Computed values

| Compound | Case | Method | Minimum Mg-Mg interatomic distance in the cluster [Å] | Nearest-neighbour distance to surface N [Å] | Σq_Bader over the cluster atoms [e] | net Hirshfeld spin moment of the cluster [Bohr magnetons] | Metal–support adhesion energy of the whole cluster, with the free cluster held in its adsorbed shape (positive if bound) [eV] |
|---|---|---|---|---|---|---|---|
| a 4-atom Mg cluster on bare β-Mo2N(001) | lowest flat-lying form | GGA-PBEsol | 3.13 | 2.11 | 3.98 | 0.0 | 7.95 |